DFT results

## Cd5 Hg2 S1 Te6 (Cm, #8)
GW (G0W0 from r2SCAN) results
theoretical band gap: 0.96 eV

## Fe2Al3Ga (Fd-3m), on the lattice of Fe2Al3Si
HSE06 results
theoretical band gap: 0.00 eV

## F4 H1 Li5 (R-3m, #166), (0001) plane strained biaxially by +1.5%
DD-RSH-CAM results
remark: doubtful: the k-mesh, or the interpolation on it, may be too coarse
theoretical band gap: 9.14 eV

## Ag1 Cd1 Cu1 Ge1 Se2 Te2 (P1, #1), under uniaxial strain of +2% in the [010] direction
r2SCAN0 results
theoretical band gap: 1.40 eV

## ordered Ga0.5Al0.5P0.5As0.5 (P3m1, #156), (0001) plane strained biaxially by +3%
HSE06 results
theoretical band gap: 1.55 eV

## Hg2 Pb3 S4 Se1 (I-4m2, #119), at the lattice parameters of Cd3Hg2S4Se
HSE06 results
theoretical band gap: 0.98 eV

## Cu1 La1 Pd1 Zn1 (R3m, #160), (0001) plane strained biaxially by -1.5%
r2SCAN results
theoretical band gap: 0.00 eV

## Ba1 Sr2 Zn4 (Immm, #71)
HSE06 results
theoretical band gap: 0.00 eV

## Au2 Ba1 Si1 (R3m, #160)
HSE06 results
theoretical band gap: 0.00 eV

## Ag3 Au1 Cd2 O8 (P-1, #2)
TASK results
theoretical band gap: 1.21 eV

## Ge1 O3 Sn1 (Cmcm, #63)
v2-sregTM results
theoretical band gap: 0.59 eV

## Se4 Si1 Zn2 (I-42d, #122)
LDA results
theoretical band gap: 1.18 eV

## In1 Pu2 Rh2 (P4/mbm, #127), [110]–[001] shear strain: +3%
HSE06 results
theoretical band gap: 0.00 eV

## Ca1 I4 V1 (P2/m, #10)
DSH results
theoretical band gap: 5.23 eV

## Au2 Bi1 Sn1 (P-6m2, #187), P-6m2 chemical order, 50% hetero-pairs
r2SCAN results
theoretical band gap: 0.00 eV

## CoAlNO (Pmc21)
TASK results
remark: not the ground state
theoretical band gap: 0.75 eV